Simulation summary

According to optB86b-vdW on r²SCAN geometries, Mo on Rh's site in RhAl in Pm-3m (rich limits set by the pure elements or spontaneous vacancies, ignoring other compounds) (remark: not checked against measurements) has a solution energy (Rh-rich, Mo from bulk Mo) of 1.94 eV and a solution energy (Al-rich, Mo from bulk Mo) of 0.21 eV. At the r2SCAN meta-GGA level, an O atom (bonded to 2 In, 1 Ga and 1 Zn at 1.85 to 2.26 Å) in amorphous InGaZnO_x (In/Ga/Zn molar ratio 2/3/1) (undefected host, quenched structure no. 5) (remark: such values missed their lab check; a learned potential made the glass) shows a quadrupole coupling C_Q of ¹⁷O of 3.51 MHz and a field-gradient asymmetry η of 0.78. According to HSE06 hybrid DFT, interstitial H atom in the vicinity of the a-ZrO$_{2}$/a-Al$_{2}$O$_{3}$ interface (host a-ZrO$_{2}$, depth from interface 2: 1.6 Å, bonded neighbors: 1 O at q = +1, 2 Zr at q = -1) (remark: one site in one model; a metastable level; the H stays a proton, with its electrons on the stack's own atoms; its depth differs with its charge; this method missed its lab check) has a transition level above valence band of amorphous ZrO2 (+1/0) of 4.85 eV, a transition level below conduction band of amorphous ZrO2 (+1/0) of 0.22 eV, a transition level above valence band of amorphous Al2O3 (+1/0) of 4.46 eV, a transition level below conduction band of amorphous Al2O3 (+1/0) of 0.98 eV, a transition level above valence band of amorphous ZrO2 (0/-1) of 2.27 eV and a transition level below conduction band of amorphous ZrO2 (0/-1) of 2.80 eV. At the r2SCAN meta-GGA level, MgZnO2 (Pmc21) with Ga on 3.12% of the Zn sites (6.6×10²⁰ cm⁻³) (ordered alloy, periodic array of neutral dopants, at the undoped r2SCAN lattice, site symmetry m) (remark: not checked against measurements) shows a mean nearest-neighbor distance of Ga of 1.879 Å, a shortest nearest-neighbor distance of Ga of 1.872 Å, a longest nearest-neighbor distance of Ga of 1.885 Å, a displacement of Ga from the lattice site of 0.00 Å and a mean nearest-neighbor distance of the replaced atom in the undoped host of 1.982 Å. According to HSE06 hybrid DFT, the tungsten–lanthanum complex (W$_{\mathrm{Hf}}$–La$_{\mathrm{Zr}}$) in HfZrO$_{4}$ in Pc, monoclinic (polar orthorhombic phase, Hf and Zr in alternate (001) planes, charge -3, spin 1, about C1 symmetry, nucleus: Zr with 7 O at 2.06 to 2.22 Å, 3.46 Å from the atom with the most spin) (remark: hardly checked against measurements for such a metal; the isotropic part is numerically unsure by about 3 MHz; the isotropic part lacks core polarization) has a principal ⁹¹Zr hyperfine value (smallest in size) of -6.93 MHz, a principal ⁹¹Zr hyperfine value (middle in size) of -7.80 MHz and a principal ⁹¹Zr hyperfine value (largest in size) of -8.74 MHz. At the HSE06 hybrid DFT level, an O vacancy holding one H (charge 0; as H on metal; the missing O was bonded to 3 In and 1 Zn; nearest metals Zn at 1.9 Å, In at 2.0 Å, In at 2.3 Å, In at 2.6 Å and Zn at 3.7 Å) in amorphous InGaZnO_x (In/Ga/Zn molar ratio 1/1/2) (remark: not checked against measurements; a learned potential made the glass; it may ionize in a larger cell) shows an energy relative to the mean of the two neighbouring charge states (positive if this form is never stable) of 0.59 eV. At the r²SCAN+rVV10 level, the reaction Si-O + NH3 → Si-NH2 + H-O of one molecule with one Si-O bond in amorphous La2Si2O7 (at one 1.64 Å bond picked for a low product, with the attacked Si bonded to 4 O, and the leaving O to 1 Si and 2 La at angles of 86° and 165° to the bond) (remark: a learned potential made the glass; other bonds change too; rough, as the saddle's unstable mode wasn't resolved) shows a zero-point correction to the transition-state energy (relative to the free gas and the empty glass) of 0.12 eV. At the r²SCAN+rVV10 level, a single Mg adatom at a close-packed step of Ta(110) (remark: this method missed its lab check on barriers; the slab's magnetism may be an artefact) shows a hopping barrier along the step's foot of 0.150 eV and a barrier for descending the step by a hop, from its upper edge of 0.596 eV. According to GGA-PBEsol, the band of the wag of NH2 bonded to Hf and Si (mixed with the twist of NH2 bonded to Hf and Si; the 2nd highest in wavenumber of 4 such; one mode per cell) at the reacting site after the step N-H* + HfBr4 → N-HfBr3* + HBr on β-Si$_{3}$N$_{4}$(0001) with 6.0 NH$_{2}$/nm² and 6.0 NH/nm² (A$_{cell}$ = 1.5 nm²) (remark: not checked against measurements; the product may have lower forms) has an infrared intensity (per cell, field normal to the surface) of 6.6 km/mol. At the PBEsol at r²SCAN's lattice level, the nitrogen–calcium complex (N$_{\mathrm{O}}$–Ca$_{\mathrm{Y}}$) in cubic Y$_{2}$O$_{3}$ in Ia$\bar{3}$, cubic (defect charge +3, C1 point symmetry) shows a mean distance from N to 2 O neighbours (for the defect's N) of 1.370 Å. At the r²SCAN on HSE06 geometries level, the magnesium–chlorine complex (Mg$_{\mathrm{Si}}$–Cl$_{\mathrm{C}}$) in 4H-SiC (4H polytype, charge 0, spin 1/2, on the hexagonal site of C and the quasi-cubic site of Si, about C1 symmetry, nucleus: Cl with 3 Si at 2.21 to 2.47 Å and 1 Mg at 2.32 Å, part of the defect, 2.47 Å from the atom with the most spin) shows a net spin on the atom (in its Voronoi cell) of 0.020 electrons. According to r²SCAN ΔSCF on r²SCAN+rVV10 geometries, a C atom (in C4H12NSi; bonded to 2 H, N and C; one of 2 alike) of the adsorbed product of the step O-H* + SiH2(NEt2)2 → O-SiH2(NEt2)* + HNEt2 on Si(100)-(2×1):H,OH with one of each on every dimer and all OH along the same edge of the row (coverage = 0.85/nm2) (remark: not checked against measurements; the surface is metastable, as it has a lower form; the product may have lower forms) has a core-level C 1s binding-energy shift (relative to C bonded to 2 H, N and C in gaseous SiH2(NEt2)2) of -0.56 eV, an initial-state part of the C 1s shift (relative to C bonded to 2 H, N and C in gaseous SiH2(NEt2)2) of 0.58 eV and a final-state (screening) part of the C 1s shift (relative to C bonded to 2 H, N and C in gaseous SiH2(NEt2)2) of -1.14 eV. According to HSE06 on r²SCAN geometries, an O atom (bonded to 1 In and 2 Ga at 1.83 to 2.12 Å) in amorphous In-Ga-O with In:Ga = 1:2 (undefected host, quenched structure no. 5) (remark: such values missed their lab check; a learned potential made the glass) has a quadrupole coupling C_Q of ¹⁷O of 4.49 MHz. At the HSE06 ΔSCF on r²SCAN+rVV10 geometries level, a surface Ga atom (bonded to 5 O, and to N of the adsorbate; 1.7 Å below the adsorbate-free surface's top heavy atom) beside the adsorbed product of the step O-H* + Zr(NMe2)4 → O-Zr(NMe2)3* + HNMe2 on hydroxylated β-Ga2O3(010), with 5.8 terminal OH and 5.8 bridging OH per nm² (coverage 0.73 per nm²) (remark: its lab check passed, but had no case like this; the product may have lower forms) shows a core-level Ga 2p3/2 binding-energy shift (relative to the substrate's own line) of -0.41 eV. According to PBE0-D3(BJ)//ωB97X-D3(BJ), the gas-phase dissociative ionization e⁻ + Cr(CO)5(CNMe) → Cr(CO)4(CNMe) + CO⁺ + 2 e⁻ (CNMe: methyl isocyanide) has a thermochemical threshold energy at 0 K of 15.84 eV. At the HSE06-D3(BJ) level, the band of the Si-O stretch of OH bonded to Si (mixed with the bend of OH bonded to Si; motion of the slab's own bonds; the higher in wavenumber of 2 such; 4 modes per cell) on SiO$_{2}$(101) (α-cristobalite, 4.9 single silanols/nm²) (A$_{cell}$ = 1.6 nm²) (remark: not checked against measurements) shows an infrared intensity (per cell, field normal to the surface) of 240 km/mol. At the HISS level, a gold atom occupying a titanium lattice site in rutile (TiO$_{2}$) (spin moment 1 μB at q = 0, 0 μB at q = -1, metastable structure at q = 0 and -1) (remark: one charge is never the lowest (negative U); depends on the cell's size; a lower state was found; this method missed its lab check) shows a transition level above valence band (0/-1) of 2.12 eV and a transition level below conduction band (0/-1) of 2.03 eV. According to HSE06 ΔSCF, an O atom (bonded to 3 Al at 1.73 to 2.00 Å; 2.4 Å from the defect's centre; 2.1 Å into the amorphous Al2O3 from the interface) at Zn on Al's site (charge -1; 0.2 Å into the amorphous InGaZn4O7 from the interface) in a stack of a-Al$_{2}$O$_{3}$ on a-InGaZn$_{4}$O$_{7}$ (remark: atoms' shifts narrowly missed their lab check; one small model of the interface) has a core-level O 1s binding-energy shift (relative to the mean line inside the amorphous Al2O3 without the defect) of -1.18 eV. According to rev-vdW-DF2, H$_{2}$O on ruthenium(0001) with a Me-amd precoverage of 3.1 per nm² (1.59 nm² cell, Me-amd: N,N'-dimethylacetamidinate) has a shortest bond from adsorbate O to surface Ru of 2.38 Å and a longest O-H bond length within the adsorbate of 1.00 Å. According to rev-vdW-DF2, the band of the In-Cl stretch of Cl bonded to In (one mode per cell) at the reacting site after the step MoO2Cl2 → MoO2Cl* + Cl* on bare InP(110) (A$_{cell}$ = 1.5 nm²) (remark: not checked against measurements; the product may have lower forms) has an infrared intensity (per cell, field normal to the surface) of 5.0 km/mol. According to optB88-vdW//rev-vdW-DF2, the (CH3)2NNH2* → CH3N(CH2)NH2* + H* step on Mo(110) with a PhCH3 precoverage of 1.1 nm⁻² (1.75 nm² cell) (remark: the same calculation in rev-vdW-DF2 missed its lab check on clean surfaces' barriers) has an activation barrier from the adsorbed reactant of 0.53 eV. According to r2SCAN meta-GGA, zinc interstitial in amorphous Mo$_{2}$C (starting positions at the largest voids, after relaxation, mean over sites) (remark: not checked against measurements; a learned potential made the glass) has a solution energy (against bulk Zn) of 1.57 eV. According to r²SCAN+rVV10, the reaction Nb-O + NH3 → Nb-NH2 + H-O of one molecule with one Nb-O bond in a-Nb$_{2}$O$_{5}$ (at one typical 2 Å bond of the attacked NbO6 unit, leaving O shared by 2 Nb with a bond angle of 148°, product-state values) (remark: a learned potential made the glass; other bonds change too; the attacked bond doesn't fully break) has a distance from the attacked Nb to the leaving O of 2.26 Å, a distance from the attacked Nb to the molecule's N of 2.21 Å, a distance from the molecule's N to the transferred H of 2.73 Å and a distance from the leaving O to the transferred H of 0.98 Å. At the HSE06 ΔSCF level, a Si atom (bonded to 3 O at 1.63 to 1.65 Å and 1 N at 1.71 Å; 0.0 Å from the defect's centre; 1.0 Å into the amorphous Si3N4 from the interface) at a regular Si atom (as a self-trapping site) (charge -2; 1.0 Å into the amorphous Si3N4 from the interface) in a stack of SiO2 on Si3N4 (remark: atoms' shifts narrowly missed their lab check; one small model of the interface; a lower structure may be missing; the frozen core made Si's shifts 12% too large in test molecules) shows a core-level Si 2p binding-energy shift (relative to the same atom without the defect) of -1.27 eV.